Calculated properties

## gaseous Se(NMe2)2⁻, doublet, anion of: bis(dimethylamido)selenium
ωB97X-D3(BJ) results
remark: the ion is at best metastable
Hirshfeld atomic charge of Se: -0.17 e
Hirshfeld charge on each NMe2 ligand: -0.42 e
spin population (Hirshfeld) of the selenium atom: 0.43
Hirshfeld spin population per dimethylamido ligand: 0.29

## gaseous Se(SiH3)⁺, triplet, cation of: (silyl)selenium
ωB97X-D3(BJ) results
Hirshfeld atomic charge of Se: 0.57 e
net Hirshfeld charge of the SiH3 fragment: 0.42 e
spin population (Hirshfeld) of the selenium atom: 1.85
Hirshfeld-partitioned spin population of the silyl substituent: 0.14

## gaseous SeF2⁺, doublet, cation of: selenium difluoride
ωB97X-D3(BJ) results
Hirshfeld atomic charge of Se: 0.99 e
Hirshfeld charge per F atom: 0.01 e
spin population (Hirshfeld) of the selenium atom: 0.79
spin population (Hirshfeld) of each fluorine atom: 0.10

## gaseous SeCl(OiPr), name: chloro(isopropoxo)selenium
ωB97X-D3(BJ) results
Hirshfeld atomic charge of Se: 0.19 e
Hirshfeld atomic charge of Cl: -0.13 e
Hirshfeld (stockholder) charge of the isopropoxy moiety: -0.07 e

## gaseous SeH(OMe)⁺, doublet, cation of: hydrido(methoxo)selenium
ωB97X-D3(BJ) results
Hirshfeld atomic charge of Se: 0.64 e
Hirshfeld charge of the lone H atom attached to the central Se atom: 0.13 e
sum of Hirshfeld atomic charges over the OCH3 ligand: 0.23 e
spin population (Hirshfeld) of the selenium atom: 0.67
Hirshfeld spin on the terminal H bound directly to the central Se: 0.01
Hirshfeld spin on the OMe ligand: 0.32

## gaseous Se(OH)(OMe)⁻, doublet, anion of: hydroxo(methoxo)selenium
ωB97X-D3(BJ) results
Hirshfeld atomic charge of Se: -0.17 e
total Hirshfeld charge on the hydroxido ligand: -0.37 e
sum of Hirshfeld atomic charges over the OCH3 ligand: -0.46 e
spin population (Hirshfeld) of the selenium atom: 0.69
OH ligand Hirshfeld spin population: 0.15
Hirshfeld spin on the OMe ligand: 0.16

## gaseous SeOF⁻, singlet, anion of: fluorooxoselenium
ωB97X-D3(BJ) results
Hirshfeld atomic charge of Se: -0.12 e
Hirshfeld atomic charge of O: -0.54 e
Hirshfeld atomic charge of F: -0.34 e

## gaseous SeMe(SH), name: methyl(sulfanyl)selenium
ωB97X-D3(BJ) results
Hirshfeld atomic charge of Se: 0.02 e
Hirshfeld partial charge on the methyl (Me) ligand: 0.01 e
Hirshfeld charge on the SH ligand: -0.03 e